Computed values

Ga2O3 with an amorphous structure, O atom (bonded to 3 Ga; 3.88 Å from the defect) at an O vacancy (charge +2; the missing O was bonded to 3 Ga; nearest metals Ga at 2.4 Å, Ga at 2.7 Å, Ga at 2.8 Å, Ga at 3.0 Å and Ga at 3.0 Å) by HSE06 on r2SCAN geometries (remark: such values missed their lab check; a learned potential made the glass) => oxygen-17 quadrupolar coupling C_Q 4.68 MHz
amorphous In-Ga oxide (In:Ga = 1:1), O atom (bonded to 1 In and 2 Ga at 1.88 to 2.17 Å), defect-free, quenched sample 6 by LAK on r2SCAN geometries (remark: such values missed their lab check; a learned potential made the glass) => oxygen-17 quadrupolar coupling C_Q 2.81 MHz
amorphous Ga-Zn-O with Ga:Zn = 5:1, O atom (bonded to 2 Ga and 1 Zn at 1.86 to 1.95 Å), quenched, defect-free, sample ID 3 by r2SCAN with semicore states (remark: such values missed their lab check; a learned potential made the glass) => oxygen-17 quadrupolar coupling C_Q 3.59 MHz
amorphous In-Zn-O with In:Zn = 1:5, O atom (bonded to 4 Zn; 3.29 Å from the defect) at interstitial H (charge +1; as a hydroxyl; nearest metals Zn at 2.3 Å, Zn at 2.3 Å, Zn at 2.6 Å, Zn at 2.6 Å and Zn at 2.7 Å) by DFT (r2SCAN) (remark: such values missed their lab check; a learned potential made the glass) => oxygen-17 quadrupolar coupling C_Q 4.18 MHz, quadrupolar asymmetry parameter ηQ 0.11
amorphous InGaZnO_x (In/Ga/Zn molar ratio 2/1/3), O atom (bonded to 2 In and 2 Zn; 3.60 Å from the defect) at interstitial H (charge +1; as a hydroxyl; nearest metals Zn at 2.4 Å, Ga at 2.4 Å, In at 2.4 Å, Zn at 2.6 Å and In at 2.7 Å) by DFT (r2SCAN) (remark: such values missed their lab check; a learned potential made the glass; includes a lasting rearrangement of the glass; the sign means little, as η is near 1) => oxygen-17 quadrupolar coupling C_Q -1.70 MHz, quadrupolar asymmetry parameter ηQ 0.99
amorphous In-Ga-O with In:Ga = 2:1, O atom (bonded to 2 In and 2 Ga; 2.84 Å from the defect) at an O vacancy holding two H (charge 0; as two H on metals; the missing O was bonded to 2 In and 2 Ga; nearest metals In at 1.9 Å, Ga at 2.1 Å, In at 2.1 Å, Ga at 2.9 Å and Ga at 3.4 Å) by DFT (r2SCAN) (remark: such values missed their lab check; a learned potential made the glass; includes a lasting rearrangement of the glass) => oxygen-17 quadrupolar coupling C_Q 1.91 MHz, quadrupolar asymmetry parameter ηQ 0.83
amorphous InGaZnO_x (In/Ga/Zn molar ratio 10/1/1), O atom (bonded to 4 In at 2.10 to 2.32 Å), quenched, defect-free, sample ID 6 by LAK on r2SCAN geometries (remark: such values missed their lab check; a learned potential made the glass) => oxygen-17 quadrupolar coupling C_Q -2.11 MHz
amorphous In-Ga oxide (In:Ga = 1:2), O atom (bonded to 1 In and 3 Ga; 3.90 Å from the defect) at interstitial H (charge -1; as a hydroxyl; nearest metals Ga at 2.4 Å, Ga at 2.6 Å, In at 2.6 Å, Ga at 2.7 Å and In at 3.0 Å) by HSE06 on r2SCAN geometries (remark: such values missed their lab check; a learned potential made the glass; metals trap two of the electrons, and in HSE06 such forms are almost never as stable as charge +1) => oxygen-17 quadrupolar coupling C_Q 2.62 MHz
amorphous Ga-Zn oxide (Ga:Zn = 1:5), O atom (bonded to 1 Ga and 3 Zn; 3.56 Å from the defect) at an O vacancy (charge 0; the missing O was bonded to 1 Ga and 3 Zn; nearest metals Ga at 1.4 Å, Zn at 1.7 Å, Zn at 2.0 Å, Zn at 2.3 Å and Zn at 3.4 Å) by HSE06 on r2SCAN geometries (remark: such values missed their lab check; a learned potential made the glass) => oxygen-17 quadrupolar coupling C_Q 2.99 MHz
amorphous Ga-Zn-O with Ga:Zn = 1:2, O atom (bonded to 4 Zn; 3.03 Å from the defect) at interstitial H (charge -1; as H on metal; nearest metals Zn at 1.7 Å, Ga at 1.7 Å, Zn at 2.7 Å, Zn at 3.0 Å and Zn at 3.1 Å) by LAK on r2SCAN geometries (remark: such values missed their lab check; a learned potential made the glass; usually not the lowest form at this charge) => oxygen-17 quadrupolar coupling C_Q 4.09 MHz
amorphous InGaZnO_x (In/Ga/Zn molar ratio 5/1/3), O atom (bonded to 3 In and 1 Zn at 1.94 to 2.29 Å), quenched, defect-free, sample ID 6 by LAK on r2SCAN geometries (remark: such values missed their lab check; a learned potential made the glass) => oxygen-17 quadrupolar coupling C_Q 2.35 MHz
amorphous InGaZnO_x (In/Ga/Zn molar ratio 3/1/1), O atom (bonded to 1 In and 2 Zn; 3.64 Å from the defect) at interstitial H (charge -1; as a hydroxyl; nearest metals Zn at 2.4 Å, In at 2.6 Å, Ga at 2.6 Å, In at 2.7 Å and In at 2.9 Å) by HSE06 on r2SCAN geometries (remark: such values missed their lab check; a learned potential made the glass; metals trap two of the electrons, and in HSE06 such forms are almost never as stable as charge +1; includes a lasting rearrangement of the glass) => oxygen-17 quadrupolar coupling C_Q 4.17 MHz
amorphous In-Ga-Zn oxide (In:Ga:Zn = 1:4:1), O atom (bonded to 3 Ga at 1.84 to 1.95 Å), defect-free, quenched sample 3 by LAK on r2SCAN geometries (remark: such values missed their lab check; a learned potential made the glass) => oxygen-17 quadrupolar coupling C_Q 4.21 MHz
amorphous InGaZnO_x (In/Ga/Zn molar ratio 3/2/1), O atom (bonded to 4 In; 3.15 Å from the defect) at interstitial H (charge -1; as H on metal; nearest metals Ga at 1.5 Å, In at 2.3 Å, Ga at 3.4 Å, Ga at 3.7 Å and Zn at 3.8 Å) by HSE06 on r2SCAN geometries (remark: such values missed their lab check; a learned potential made the glass; usually not the lowest form at this charge; includes a lasting rearrangement of the glass) => oxygen-17 quadrupolar coupling C_Q -3.06 MHz
amorphous In-Ga-Zn oxide (In:Ga:Zn = 4:1:1), O atom (bonded to 2 In and 2 Zn; to 2 In, 1 Ga and 1 Zn without the defect; 2.80 Å from the defect) at an O vacancy with one H 3.6 Å away (charge -1; as H on metal; the missing O was bonded to 2 In, 1 Ga and 1 Zn; the metals nearest to the vacant site are Zn at 1.8 Å, In at 1.8 Å, Zn at 2.5 Å, In at 2.7 Å and In at 3.5 Å) by LAK on r2SCAN geometries (remark: such values missed their lab check; a learned potential made the glass; it may ionize in a larger cell; metals trap two of the electrons, and in HSE06 such forms are almost never as stable as charge +1) => oxygen-17 quadrupolar coupling C_Q 2.80 MHz
amorphous In-Ga-O with In:Ga = 1:5, O atom (bonded to 3 Ga; 3.52 Å from the defect) at interstitial H (charge -1; as a hydroxyl; nearest metals Ga at 2.3 Å, Ga at 2.8 Å, Ga at 2.8 Å, Ga at 2.8 Å and Ga at 3.2 Å) by DFT (r2SCAN) (remark: such values missed their lab check; a learned potential made the glass; the structure isn't a minimum in HSE06; metals trap two of the electrons, and in HSE06 such forms are almost never as stable as charge +1) => oxygen-17 quadrupolar coupling C_Q 5.58 MHz, quadrupolar asymmetry parameter ηQ 0.52
amorphous InGaZnO_x (In/Ga/Zn molar ratio 1/1/2), O atom (bonded to 1 In, 1 Ga and 1 Zn; 3.13 Å from the defect) at interstitial H (charge -1; as H on metal; nearest metals Zn at 1.6 Å, In at 1.9 Å, Ga at 2.5 Å, Ga at 3.0 Å and Ga at 3.4 Å) by HSE06 on r2SCAN geometries (remark: such values missed their lab check; a learned potential made the glass; usually not the lowest form at this charge; includes a lasting rearrangement of the glass) => oxygen-17 quadrupolar coupling C_Q 5.30 MHz
amorphous In-Ga-O with In:Ga = 3:1, O atom (bonded to 2 In and 1 Ga at 1.88 to 2.13 Å), quenched, defect-free, sample ID 8 by LAK on r2SCAN geometries (remark: such values missed their lab check; a learned potential made the glass) => oxygen-17 quadrupolar coupling C_Q 3.28 MHz
amorphous InGaZnO_x (In/Ga/Zn molar ratio 1/2/1), O atom (bonded to 3 Ga and 1 Zn; 3.51 Å from the defect) at interstitial H (charge -1; as a hydroxyl; nearest metals Ga at 2.5 Å, Ga at 2.5 Å, Ga at 2.8 Å, In at 2.8 Å and In at 3.0 Å) by LAK on r2SCAN geometries (remark: such values missed their lab check; a learned potential made the glass; it may ionize in a larger cell; metals trap two of the electrons, and in HSE06 such forms are almost never as stable as charge +1; includes a lasting rearrangement of the glass) => oxygen-17 quadrupolar coupling C_Q -2.11 MHz
amorphous Ga-Zn oxide (Ga:Zn = 2:1), O atom (bonded to 2 Ga and 1 Zn; 2.84 Å from the defect) at interstitial H (charge +1; as a hydroxyl; nearest metals Ga at 2.4 Å, Zn at 2.5 Å, Ga at 2.5 Å, Ga at 2.6 Å and Zn at 3.3 Å) by LAK on r2SCAN geometries (remark: such values missed their lab check; a learned potential made the glass; the sign means little, as η is near 1) => oxygen-17 quadrupolar coupling C_Q -3.89 MHz
In2O3 with an amorphous structure, O atom (bonded to 3 In at 2.02 to 2.12 Å) (the lower in coupling of 2 such), quenched, defect-free, sample ID 6 by r2SCAN with semicore states (remark: such values missed their lab check; a learned potential made the glass) => oxygen-17 quadrupolar coupling C_Q 5.27 MHz
amorphous In-Zn-O with In:Zn = 1:2, O atom (bonded to 1 In and 3 Zn; 2.64 Å from the defect) at an O vacancy with one H 2.9 Å away (charge -1; as H on metal; the missing O was bonded to 1 In and 3 Zn; the metals nearest to the vacant site are Zn at 1.5 Å, Zn at 1.6 Å, Zn at 1.9 Å, In at 2.7 Å and In at 2.9 Å) by HSE06 on r2SCAN geometries (remark: such values missed their lab check; a learned potential made the glass; metals trap two of the electrons, and in HSE06 such forms are almost never as stable as charge +1) => oxygen-17 quadrupolar coupling C_Q 3.38 MHz
amorphous InGaZnO_x (In/Ga/Zn molar ratio 1/3/6), O atom (bonded to 1 In and 3 Zn; 2.79 Å from the defect) at an O vacancy with one H 4.0 Å away (charge -1; as H on metal; the missing O was bonded to 2 Ga and 2 Zn; the metals nearest to the vacant site are Ga at 1.3 Å, Zn at 1.8 Å, Zn at 2.0 Å, Zn at 3.1 Å and Ga at 3.6 Å) by DFT (r2SCAN) (remark: such values missed their lab check; a learned potential made the glass; metals trap two of the electrons, and in HSE06 such forms are almost never as stable as charge +1; includes a lasting rearrangement of the glass) => oxygen-17 quadrupolar coupling C_Q 3.73 MHz, quadrupolar asymmetry parameter ηQ 0.15
amorphous InGaZnO4 cooled from the melt at 270 K/ps, O atom (bonded to 1 In, 1 Ga and 2 Zn; 3.08 Å from the defect) at an O vacancy (charge +2; the missing O was bonded to 1 In, 1 Ga and 1 Zn; nearest metals Zn at 1.9 Å, In at 2.2 Å, Zn at 2.5 Å, Ga at 3.1 Å and Zn at 3.4 Å) by HSE06 on r2SCAN geometries (remark: such values missed their lab check; a learned potential made the glass; includes a lasting rearrangement of the glass) => oxygen-17 quadrupolar coupling C_Q -2.30 MHz
amorphous In-Zn oxide (In:Zn = 5:1), O atom (bonded to 3 In and 1 Zn; 2.69 Å from the defect) at an O vacancy with one H 3.4 Å away (charge -1; as H on metal; the missing O was bonded to 3 In and 1 Zn; the metals nearest to the vacant site are In at 1.7 Å, In at 2.0 Å, In at 2.4 Å, In at 2.5 Å and Zn at 3.7 Å) by HSE06 on r2SCAN geometries (remark: such values missed their lab check; a learned potential made the glass; the structure isn't a minimum in HSE06; it may ionize in a larger cell; metals trap two of the electrons, and in HSE06 such forms are almost never as stable as charge +1) => oxygen-17 quadrupolar coupling C_Q -1.92 MHz
amorphous InGaZnO_x (In/Ga/Zn molar ratio 2/1/2), O atom (bonded to 1 In, 1 Ga and 2 Zn at 1.86 to 2.43 Å), quenched, defect-free, sample ID 7 by LAK on r2SCAN geometries (remark: such values missed their lab check; a learned potential made the glass; the sign means little, as η is near 1) => oxygen-17 quadrupolar coupling C_Q 3.02 MHz
amorphous In-Zn oxide (In:Zn = 2:1), O atom (bonded to 2 In and 1 Zn; to 3 In and 1 Zn without the defect; 3.10 Å from the defect) at an O vacancy (charge +2; the missing O was bonded to 3 In; nearest metals In at 2.3 Å, In at 2.7 Å, In at 2.8 Å, Zn at 2.9 Å and Zn at 3.0 Å) by LAK on r2SCAN geometries (remark: such values missed their lab check; a learned potential made the glass; includes a lasting rearrangement of the glass) => oxygen-17 quadrupolar coupling C_Q 3.54 MHz
amorphous In-Zn oxide (In:Zn = 1:3), O atom (bonded to 1 In and 3 Zn; 2.88 Å from the defect) at an O vacancy (charge +2; the missing O was bonded to 1 In and 3 Zn; nearest metals Zn at 2.3 Å, In at 2.3 Å, Zn at 2.6 Å, Zn at 2.7 Å and Zn at 2.7 Å) by DFT (r2SCAN) (remark: such values missed their lab check; a learned potential made the glass) => oxygen-17 quadrupolar coupling C_Q 1.80 MHz, quadrupolar asymmetry parameter ηQ 0.83